Calculated properties

With r2SCAN ΔSCF on r2SCAN+rVV10 geometries, we obtain for an S atom (in FS; bonded to F, and to 2 Ti of the surface) of reacted SF4 (split into FS (on Ti) and 3 × F (on Ti)) on clean (100)-oriented TiN surface (adsorbed at an areal density of 0.86/nm²) (remark: its lab check passed, but had no case like this; other products may be lower) a S 2p3/2 core-level binding energy relative to E_F (calibrated against one experimental peak) of 162.71 eV.
With DFT (r2SCAN), we obtain for diffusion of the pair of substitutional Mn and a vacancy on Ni sites in bulk CsCl-type NiAl (remark: not checked against measurements) a diffusion barrier of 2.85 eV.
Calculations on AlP (F-43m) with S on 1.56% of the P sites (3.8×10²⁰ cm⁻³) (periodic array of neutral dopants, at the undoped r2SCAN lattice, no spin-orbit coupling) with DFT (r2SCAN) (remark: the same calculation in HSE06 missed its lab check) yield a theoretical change in E_g on adding as many electrons to the undoped host in jellium of -0.005 eV, a conductivity effective mass of the undoped host with an equal electron concentration in jellium of 0.386 m₀ and an unscreened ω_p of the jellium-compensated pristine host at equal electron concentration of 1.16 eV.
With rev-vdW-DF2, we obtain for an ordered monolayer of the carboxylic acid C19H38O2 (R-COOH → RCOO* + ½ H2, R = octadecyl) on theta-TaN(0001) terminated by Ta (coverage 3.84 molecules nm⁻², 2 per surface cell) (remark: not checked against measurements) a work function Φ of the uncoated substrate of 5.26 eV.
With DFT (r2SCAN), we obtain for an O atom (bonded to 2 In, 1 Ga and 1 Zn; 3.59 Å from the defect) at an O vacancy (charge +2; the missing O was bonded to 1 In and 2 Ga; nearest metals In at 1.9 Å, Ga at 2.5 Å, Ga at 2.6 Å, Ga at 3.0 Å and Ga at 3.3 Å) in a-In–Ga–Zn–O with cation ratio In:Ga:Zn = 2:3:1 (remark: such values missed their lab check; a learned potential made the glass) a ¹⁷O quadrupole coupling constant (C_Q) of 4.21 MHz and a η_Q of 0.58.
With dielectric-dependent range-separated hybrid r2SCAN, we obtain for the Hf_Mo+O_S complex, two substituents on neighbouring sites, in isolated free-standing monolayer 2H-MoS2 (remark: such values missed their lab check) a (0/+1) charge transition level above the VBM of 0.25 eV, a (0/+1) charge transition level below the CBM of 2.50 eV, a CTL (+1/0) w.r.t. vacuum of -6.41 eV, a (−1/0) charge transition level above the VBM of 1.21 eV, a (−1/0) charge transition level below the CBM of 1.54 eV and a CTL (0/-1) w.r.t. vacuum of -5.45 eV.
With RPBE//rev-vdW-DF2, we obtain for the decomposition of AlH(CH3)2* to Al(CH3)2* + H* on the Al/Co termination of CoAl(110) in the presence of preadsorbed aluminum (14.3 atoms/nm²) (slab cell with a surface area of 0.91 nm²) a TS energy vs. gas-phase reactant of -1.02 eV and a difference in gas-referenced transition-state energy between the covered and clean surfaces (covered − clean) of 0.77 eV.
Calculations on the saddle point for the gas-phase SiI3OCH3 + HI → SiI4 + CH3OH protonolysis reaction (via the spin-singlet route) with ωB97X-D3(BJ) yield a r(H–O) for the bond being formed of 1.04 Å and a BO_Mayer(H–O) of the forming bond of 0.70.
With r2SCAN+rVV10, we obtain for the band of the antisymmetric N-C stretch of CH3 bonded to N (mixed with the rock of CH3 bonded to N; the lower in wavenumber of 2 such; 2 modes per cell) at the reacting site after the step Ti(NMe2)4 → Ti(NMe2)3* + NMe2* on (2×2)-O/Ru(0001), 0.25 ML in hcp hollow sites (1.0 nm² per periodic cell) (remark: not checked against measurements; the product may have lower forms) an IR intensity per cell with the field normal to the surface of 0.1 km/mol.
With ωB97M-V/C-PCM//B3LYP-D4, we obtain for the SiF3-C6H5 cluster (modelling a low-k film, as deposited or after a plasma) undergoing Si-C bond cleavage by F⁻ in water (3 additional explicit water molecules, 1 M etchant, associative mechanism) (remark: this method missed its lab check) an effective activation Gibbs energy at 25 °C (maximum rise above the lowest preceding minimum, reactants included) of 112.1 kJ/mol and a log10(k_Eyring/s⁻¹) per bond at 25 °C with 1 mol/L etchant of -6.8.
Calculations on a Ga atom (bonded to 4 O; 3.35 Å from the defect) at two interstitial H from a split H2 (charge 0; as one H on metal and a hydroxyl; the metals nearest to either H are Zn at 1.6 Å, Ga at 2.4 Å, Zn at 2.5 Å, Ga at 2.6 Å and Zn at 2.7 Å) in a-InGaZnO4 (low density, 5.53 g/cc) with DFT (r2SCAN) (remark: such values missed their lab check; a learned potential made the glass) yield a ⁷¹Ga quadrupolar coupling constant C_Q of -19.2 MHz and a η_Q of 0.09.
With HISS, we obtain for P on C's site next to interstitial C in 4H-SiC in P63mc (on the hexagonal site of C, net spin 1 μB at charge 0 and 0 μB at charge -1) (remark: such values missed their lab check) a photon energy of vertical emission on electron capture at charge 0, if radiative of 0.55 eV, a vertical excitation energy from the defect level to the CBM, initial charge state -1 of 1.51 eV, a vertical transition energy for radiative hole capture, initial charge state -1 of 2.17 eV and a vertical absorption energy for exciting a valence band electron to the defect at charge 0 of 3.13 eV.
With harmonic transition-state theory on RPBE//rev-vdW-DF2, we obtain for decomposition of Si3H8* to SiH3SiH2* + SiH3* on t-MoSi2(112) with Si termination and a precoverage of 6.5 Br/nm² (slab cell with a surface area of 1.24 nm²) (remark: the surface itself rearranges; the layer rearranges into a higher form than its reference, and a lower one may exist; the layer has a lower arrangement that the search missed; the barrier may be too high, as the path starts above the reactants' lowest state) a log10 of the reverse rate coefficient in s⁻¹ per surface site at 300 °C, for unit coverages of the reacting species of -1.9.
With G0W0@r2SCAN + r2SCAN relaxation energies, we obtain for the point defect Sn_Zn in cubic ZnS (remark: the host's gap may be too narrow; not converged with the cell's size; not checked against measurements) a (+1/+2) charge transition level above the VBM of 1.73 eV and a (0/+1) charge transition level above the VBM of 2.04 eV.
Calculations on an In atom (bonded to 5 O; 3.53 Å from the defect) at interstitial H (charge -1; as H on metal; nearest metals In at 1.8 Å, In at 1.9 Å, Zn at 2.2 Å, Zn at 3.5 Å and In at 3.5 Å) in amorphous indium-zinc oxide (5:1 In:Zn) with DFT (r2SCAN) (remark: not checked against measurements; a learned potential made the glass; usually not the lowest form at this charge; without the cell's charged background, about 0.2 eV higher per unit of positive charge; with the core hole its sign may differ) yield an In 1s binding energy shift without final-state effects, relative to the In average in the defect-free film of 0.13 eV and a ΔE_B(In 1s, initial state) with respect to the same site in the defect-free cell of 0.02 eV.
Calculations on the reaction Si3H8* → SiH3SiH2SiH2* + H* on Co/Si-terminated CoSi(100) precovered with 1.9 (Cp) per nm² (slab cell with a surface area of 1.56 nm²) with optB88-vdW//rev-vdW-DF2 (remark: the same calculation in rev-vdW-DF2 missed its lab check on clean surfaces' barriers; the clean surface's cell may differ in width; the clean surface's value is doubtful) yield a difference in gas-referenced transition-state energy between the covered and clean surfaces (covered − clean) of 0.41 eV.
Calculations on an O atom (bonded to 4 In; 3.41 Å from the defect) at an O vacancy with one H 2.5 Å away (charge -1; as H on metal; the missing O was bonded to 3 In; the metals nearest to the vacant site are In at 1.7 Å, In at 2.0 Å, In at 2.5 Å, In at 3.3 Å and In at 4.0 Å) in In2O3 (amorphous) with HSE06 on r2SCAN geometries (remark: such values missed their lab check; a learned potential made the glass; it may ionize in a larger cell; metals trap two of the electrons, and in HSE06 such forms are almost never as stable as charge +1) yield a ¹⁷O quadrupole coupling constant (C_Q) of -1.53 MHz.
With hybrid DFT (HSE06), we obtain for an O atom (bonded to 3 Al at 1.79 to 1.92 Å; 2.7 Å from the defect's centre; 5.4 Å into the amorphous Al2O3 from the other interface) at an O vacancy with added F (charge +1; 5.1 Å into the amorphous Al2O3 from the interface) in a stack of non-crystalline Al2O3 layer over a non-crystalline In3GaZn2O8 underlayer (remark: one small model of the interface) a ground-state intrinsic atomic orbital charge q_IAO of O of -0.88 e.
Calculations on a surface O atom (bonded to 2 Hf; accepting an H bond from N; 0.6 Å below the adsorbate-free surface's top heavy atom) beside reacted Zr(NMe2)4 (turned into C8H26N4Zr (with H2 from the slab, on O)) on hydroxylated monoclinic HfO2(001), with 7.6 bridging OH per nm² (coverage 0.95 per nm²) with r2SCAN+rVV10 (remark: other products may be lower) yield a shortest O–Hf bond of 1.99 Å, an O-Hf bond length (max) of 2.06 Å and an accepted H-bond length (H···acceptor, N donor) of 1.82 Å.
With binary-encounter-Bethe (BEB) theory on G0W0 levels//ωB97X-D3(BJ), we obtain for gaseous Y(NCO)3 (name: tris(isocyanato)yttrium) (remark: not checked against measurements) a total electron-impact ionization cross section at 100 eV of 17.9 Å², a total electron-impact ionization cross section at 200 eV of 15.1 Å², a total electron-impact ionization cross section at 500 eV of 9.30 Å² and a total electron-impact ionization cross section at 1000 eV of 5.75 Å².
With BEEF-vdW on rev-vdW-DF2 geometries, we obtain for an ordered monolayer of the amine C18H39N (R-NH2 → RNH2*, R = octadecyl) on bare m-ZrO2(001) surface (coverage 2.48 molecules nm⁻², 2 per surface cell) (remark: this kind of calculation missed its lab check; such changes were mostly too negative; the surface may rebuild to a lower form; includes a rearrangement of the surface) a work function shift relative to the uncoated surface, from the vacuum potential step in the absence of band bending of -1.52 eV.
Calculations on an O vacancy near the interface of amorphous HfO2 on amorphous SiO2 (5.5 Å into the amorphous SiO2 from interface 1) with DFT (r2SCAN) (remark: one site in one model; a metastable level in HSE06; the same calculation in HSE06 missed its lab check) yield a thermodynamic transition level ε(+2/+1) relative to the valence band maximum of amorphous HfO2 of 1.14 eV and a thermodynamic transition level ε(+1/0) relative to the valence band maximum of amorphous HfO2 of 0.11 eV.
With LDA on r2SCAN+rVV10 geometries, we obtain for a free-standing (110) film of 4 cation layers cut from rutile (P42/mnm) GeO2 (2×1 cell, with 1 × (O added as a peroxide) on each face per 36 Å² cell) (remark: not checked against measurements) a surface energy (mean of both faces, relative to the crystal and free O2 at 0 K) of 1.6 J m⁻², a ΔE vs. bulk rutile (P42/mnm) + free O2 at 0 K of 459.4 meV per cation, an energy change on O2 uptake by the bare film to form peroxide, per oxygen atom added (negative if favored) of 0.823 eV and an unsigned vacuum potential jump ΔV_vac between opposite faces of 0.00 eV.
Calculations on the (Ge_Y–V_O) defect complex in cubic Y2O3 (charge -2, spin 1/2, on the Y site with 6 O at a mean 2.28 Å, about C1 symmetry, nucleus: O with 1 Ge at 1.93 Å and 3 Y at 2.23 to 2.34 Å, 1.93 Å from the atom with the most spin) with r2SCAN on HSE06 geometries yield a ¹⁷O quadrupolar coupling constant C_Q of -4.83 MHz and an integrated spin magnetization in the atom's Voronoi volume of 0.059 electrons.